| Crystal | Space group | System | Theory | Remark | Result | lab value |
|---|---|---|---|---|---|---|
| TiZr2HfSO7 | C2, monoclinic | - | r2SCAN | doubtful: it includes the strain energy of another functional's geometry | alloy formation enthalpy from the C222 parent compounds HfZr2TiO8 and HfZr2TiS8 145.2 meV atom⁻¹ | - |
| MoTaS2Se2 | P3m1, trigonal | - | PBE+D3(BJ) | - | N(E) within ~0.4 eV of E_F 0.354 states/eV per atom | - |
| Cd3SSeTe | P3m1, trigonal | neutral tellurium-site vacancy (V_Te) (site 2 of 2), 36-atom cell | r2SCAN | - | computed largest spacing between adjacent energy levels near the Fermi level 0.565 eV; computed ε(lowest unoccupied) − ε(highest occupied) 0.565 eV | - |
| chalcopyrite copper aluminum disulfide | - | (110) facet, 5.7 Å film | PBE+D3 | - | valence band maximum below the vacuum level 5.7 eV | - |
| marcasite-type ruthenium diphosphide | - | cobalt substitutional on ruthenium (Co_Ru), 25% Co | HSE06 | - | computed largest spacing between adjacent energy levels near the Fermi level 0.480 eV; computed ε(lowest unoccupied) − ε(highest occupied) 0.480 eV; cell spin magnetic moment 1 μ_B; maximum atom-resolved spin moment 0.996 μ_B | undoped RuP2 (Pnnm): optical gap 1.0 eV (ceramic, 298 K, approximate, sintered, diffuse reflectance) |
| rock-salt zirconium nitride | - | carbon substitutional on nitrogen (C_N), 12.5% C | PBE | - | N(E) within ~0.4 eV of E_F 0.317 states/eV per atom | - |
| hafnium silicate (HfSiO4) | Cmmm, orthorhombic | (010) facet, 6.5 Å film | PBE0@PBE | - | conduction band minimum below the vacuum level 4.4 eV | - |
| Al2GaInO6 | Cm, monoclinic | - | MACE-MPA-0 (machine-learned potential) | doubtful: it relaxed to a cell whose proportions differ from the given one's by over 8% | polycrystalline shear modulus in the Voigt-Reuss-Hill approximation 53.99 GPa; E_VRH 144.4 GPa; maximum zone-centre vibrational frequency of the computational cell 777.4 cm^-1; alloy formation enthalpy from the C2/m parent compounds GaAlO3 and InAlO3 47.73 meV atom⁻¹ | - |
| InGaAlN3 | P21 | - | PBEsol | - | incompressibility 174 GPa | - |
| CdZn3Te4 | P-43m, cubic | - | PBE | - | maximum zone-centre vibrational frequency of the computational cell 167.0 cm^-1; alloy formation enthalpy from the F-43m parent compounds CdTe and ZnTe 9.603 meV atom⁻¹ | - |
| MoZr2Hf2C5 | R-3m, rhombohedral | neutral carbon-site vacancy (V_C) (next to 3 Hf and 3 Mo), 30-atom cell, from the pure elements | PET-OMAD-S (machine-learned potential) | - | formation enthalpy -0.2 eV | - |
| WZrC2 | - | slab cut parallel to the (11-20) plane, about 9 Å thick (on the ordered crystal's own axes), with Ti for the outermost W | LDA | - | N(E) within ~0.2 eV of E_F 0.380 states/eV per atom; maximum atom-resolved spin moment 0.000 μ_B | - |
| AlBN2 | P3m1, trigonal | neutral nitrogen-site vacancy (V_N) (next to 1 B), under -1% of biaxial strain in the (0001) plane, 36-atom cell | PBEsol | - | cell spin magnetic moment 0.999 μ_B; maximum atom-resolved spin moment 0.239 μ_B | - |
| GeAsSe | Pnna, orthorhombic | 2D slab, 3 layers | vdW-DF-cx | - | computed E_g (direct) 1.660 eV | - |
| Sn2SiGeO8 | Immm, orthorhombic | - | PBEsol | - | computed VBM–CBM gap 1.4 eV | - |
| Sn2SSe3 | P21/m, monoclinic | 2D slab, 1 layer | LAK | - | valence band maximum below the vacuum level 6.4 eV | - |
| strontium zirconate (SrZrO3) | Imma, orthorhombic | bismuth substitutional on zirconium (Bi_Zr), 1 in 6 | PBE | doubtful | cell spin magnetic moment 0.499 μ_B; maximum atom-resolved spin moment 0.063 μ_B | - |
| CuAuSn | I4/mmm | (001) surface, 6.5 Å film | PBE | - | work function 4.4 eV | - |
| SnIn | C2/m, monoclinic | (010) facet, 8.2 Å film | optB88-vdW | doubtful: it includes the strain energy of another functional's geometry | surface formation energy 0.4 J/m2 | - |
| ReSTe | F-43m, cubic | (001) facet, 15.0 Å film | PBE | doubtful: it includes the strain energy of another functional's geometry | surface formation energy 0.5 J/m2 | - |
| Sn2Si3Ge5 | Cm, monoclinic | neutral germanium-site vacancy (V_Ge) (site 5 of 5), 30-atom cell | PBEsol | - | mean radial displacement of the defect's first coordination shell (positive outward) -0.520 Å; largest host-atom relaxation distance 2.168 Å | - |
| FeNiSi4 | R-3m | (11-20) surface, 3.8 Å film | PBEsol | doubtful | N(E) within ~0.2 eV of E_F 0.507 states/eV per atom | - |
| ScLaSb | I4/mmm, tetragonal | (100) facet, 9.0 Å film | PBEsol | - | mean nearest-neighbour (NN) spacing 3.085 Å; film thickness (nucleus to nucleus) 7.064 Å; shortest interatomic contact 2.987 Å | - |
| Nb2AlC MAX phase | P63/mmc | neutral C vacancy, 32-atom cell, from the pure elements | PBE | - | formation enthalpy 2.5 eV | - |